Computed values

Compound	Space group	Functional	Remark	ρ(300 K) [μΩ-cm]
MgYPdCu	F-43m	r²SCAN	-	24
Ti<sub>2</sub>ZnAl<sub>3</sub>	#194	r²SCAN	-	38
ordered TaW<sub>0.5</sub>Mo<sub>1.5</sub>	#38	r²SCAN	-	5
HfZrMoAu	#99	PBEsol	-	25
Ta<sub>3</sub>Mo<sub>2</sub>	#166	r²SCAN	-	13
ZrMo<sub>2</sub>Si<sub>6</sub>	#21	PBEsol	doubtful	73
Sc<sub>3</sub>WRu<sub>4</sub>	#123	r²SCAN	-	9
ordered PdIn<sub>0.5</sub>Al<sub>0.5</sub>	#194	r²SCAN	-	7